Q: What does PBEsol give for Nb-substituted SrTiO3 perovskite (2 Nb replacing Ti, 1 Sr vacancy, 8-f.u. cell) (stress-free P2 cell, most stable ordering found, pseudocubic frame with a ≤ b ≤ c) (remark: the same calculation in PBEsol on the r2SCAN+rVV10 structure missed its lab check)?
A: The clamped-ion permittivity ε_∞,a is 6.08, the optical dielectric constant along the b axis is 6.12 and the high-frequency dielectric constant along c is 5.84.

Q: What does HISS give for O_i in a-In-Ga-O (In:Ga = 1:1) (at a site where it rests at charge 0 as a peroxide ion, with O bonded to In at 2.19 Å, In at 2.24 Å, Ga at 2.33 Å, and O bonded to Ga at 1.87 Å, In at 2.36 Å) (remark: a learned potential made the glass; not checked against measurements, and a related check on crystals missed; a single hole may be bound too weakly; one site in one model)?
A: The U_eff is 0.08 eV.

Task: estimate the r²SCAN + SOC result for NiAs-type PtBi (P63/mmc) (remark: not checked against measurements).
Answer: a-axis ρ₀λ figure of merit in the constant-mean-free-path approximation 9.86 ×10⁻¹⁶ Ω m², ρ₀λ product along c (constant mean free path approximation) 13.7 ×10⁻¹⁶ Ω m² and (ρ₀λ)_avg, average over transport directions, constant mean free path 10.9 ×10⁻¹⁶ Ω m²

Q: What does harmonic transition-state theory on optB88-vdW//rev-vdW-DF2 give for the elementary step CH3C(O)CHC(CH)O* + * → CH3C(O)CHC(C)O* + H* on CoSi2(111) with Si termination (remark: the same calculation in rev-vdW-DF2 missed its lab check on barriers; the surface itself rearranges)?
A: The log10 of the forward rate constant in s⁻¹ at 200 °C is 4.2, the log10 of the forward rate constant in s⁻¹ at 300 °C is 5.8, the log10 of the forward rate constant in s⁻¹ at 400 °C is 6.9 and the log10 of the reverse reaction rate per site in s⁻¹ at unit coverages and 300 °C is 7.0.

Task: estimate the PBEsol on r²SCAN+rVV10 geometries result for a parallel-plate capacitor of wurtzite-type Al0.67Sc0.33N(0001) with both Rh(111) plates grounded (monodomain ferroelectric 8 cation layers thick, fcc Rh strained to be commensurate with it, less abundant cation ordered into zigzag chains, sharp interfaces) (remark: not checked against measurements).
Answer: electric field across the film thickness (negative when opposing the polarisation) 0.5 MV/cm

Task: estimate the r2SCAN result for Cl at the coincidence interface of Cu(111) with Al-terminated wurtzite AlN(0001) (one solute atom per 0.72 nm², matched at 13:9 surface cells, rotated by 13.9°, AlN strained by -2.2% and -2.2%) (remark: not checked against measurements; an idealized interface, with no sites tried inside the AlN; the conductor would break within itself first; includes a transfer of charge that parted faces wouldn't have).
Answer: free-surface segregation energy, solute on the AlN fracture surface, referenced to a substitutional site in bulk copper (negative if bound) -5.34 eV

Q: What does r2SCAN give for O_i in a-In-Zn-O (In:Zn = 1:1) (at a site where it rests at charge 0 as a peroxide ion, with O bonded to Zn at 2.04 Å, In at 2.21 Å, Zn at 2.27 Å, and O bonded to Zn at 2.07 Å, In at 2.17 Å, Zn at 2.28 Å) (remark: a learned potential made the glass; not checked against measurements, and a related check on crystals missed; a single hole may be bound too weakly; one site in one model; in a larger cell the conduction band may take its electrons)?
A: The U_eff is 0.01 eV.

Q: What does r²SCAN+rVV10 give for one Ne atom in amorphous organosilicate dielectric (SiCOH) averaging 0.67 methyl groups per silicon atom (simulated as Si27C18O45H54) (solute at rest in its lowest-energy site in one amorphous cell, centred 3.18 Å from the nearest atom of the solute-free host, minimum solute–host separation r(Ne–H) = 3.13 Å) (remark: the glass is a bond-switching model)?
A: The highest harmonic frequency of the guest (host atoms fixed) is 40 cm⁻¹ and the 2nd highest harmonic frequency of the guest (host atoms fixed) is 40 cm⁻¹.

Task: estimate the PBEsol (partly with r²SCAN force constants) + T-matrix and Boltzmann transport result for a substitutional Pt atom in diamond (carbon) (q = +2, without phonon-carrier scattering) (remark: the same calculation in r2SCAN missed its lab check on dopants that give free carriers; from a small supercell, whose images affect the defect strongly).
Answer: lattice thermal conductivity κ_L (300 K, 1e17 defects/cm³) 2280 W/m-K, κ_ph (T = 300 K, n_def = 1 × 10¹⁸ cm⁻³) 2130 W/m-K, lattice thermal conductivity at 300 K for a defect concentration of 1 × 10¹⁹ cm⁻³ 1480 W/m-K, lattice thermal conductivity at 300 K for a defect concentration of 1 × 10²⁰ cm⁻³ 480 W/m-K and lattice thermal conductivity at 300 K for a defect concentration of 1 × 10²¹ cm⁻³ 91.2 W/m-K

Q: What does RPBE on r²SCAN geometries give for Mg on Al's site in NiAl (Pm-3m) (rich limits set by the pure elements or spontaneous vacancies, ignoring other compounds) (remark: not checked against measurements)?
A: The E_sol(Mg), Ni-rich, μ_Mg = E_bulk(Mg) is -0.36 eV and the E_sol(Mg), Al-rich, μ_Mg = E_bulk(Mg) is 0.68 eV.

Task: estimate the PBE0-D3(BJ)//ωB97X-D3(BJ) result for the exchange reaction WCl6(g) + AlH3(g) → WHCl5(g) + AlH2Cl(g) (remark: not checked against measurements; part of the path wasn't followed, so the barrier may be higher).
Answer: relative enthalpy ΔH of the singlet TS at 298 K (separated reactants as zero) 8.2 kJ/mol

Q: What does rev-vdW-DF2//r²SCAN+rVV10 give for the reaction SiH(NMe2)3 → Si(NMe2)3* + H* (SiH(NMe2)3 = tris(dimethylamino)silane) at a full inhibitor layer of aniline (bound by aniline → C6H6N* + ½ H2; 2.0 per nm²) on bare W(110) (1.48 nm² cell) (remark: not checked against measurements)?
A: The E_TS − E(separated reactants) is -0.19 eV and the ΔE_rxn (separated reactants → adsorbed products) is -0.63 eV.

Task: estimate the HSE06-D3(BJ)//r²SCAN+rVV10 result for the reaction MoCl5 → MoCl4* + Cl* at a full inhibitor layer of trichloro(propyl)silane (bound by Si(nPr)Cl3 + H* → SiC3H7Cl2* + HCl; 2.7 per nm²) on amorphous Al2O3 with 7.2 OH per nm² (1.11 nm² cell) (remark: not checked against measurements; from a constrained structure, not a true saddle; one patch of a glass that a learned potential made; the slab has a lower form).
Answer: E_TS − E(separated reactants) 0.65 eV, activation barrier relative to the adsorbed state 1.69 eV and inhibitor-induced shift in transition-state energy (inhibited minus uninhibited surface, each at its best site) 2.61 eV

Q: What does HSE06 on r²SCAN+rVV10 geometries give for La,Nb-codoped polar orthorhombic HfO2 (Pca2₁) with 12.5% La and 12.5% Nb on the cation sites (σ = 0, Hf24La4Nb4O64 SQS (one configuration), homogeneous P reversal through P4_2/nmc) (remark: not checked against measurements)?
A: The polarisation switching barrier is 20.0 meV per formula unit.

Task: estimate the r2SCAN result for Ti-doped polar orthorhombic Hf0.5Zr0.5O2 (Pca2₁) with Ti on 6.25% of cation sites ((001) film, in-plane biaxial strain 0%, a single quasi-random Hf15Zr15Ti2O64 configuration) (remark: not checked against measurements).
Answer: unit-cell edge length a 5.265 Å, b-axis lattice parameter 5.031 Å and c-axis lattice constant 5.065 Å

Task: estimate the PBEsol result for the band of the Hf-N stretch of N bonded to two C and Hf (mixed with the rock of CH3 bonded to C; skeletal bend at N bonded to two C and Hf; 2 modes per cell) at the reacting site after the step Si-H* + Hf(NEtMe)4 → Si-Hf(NEtMe)3* + HNEtMe on Si(111), with one H on each top Si atom (1.2 nm² cell) (remark: the product may have lower forms).
Answer: mean internuclear distance r of the bonds taking part in the stretch 2.007 Å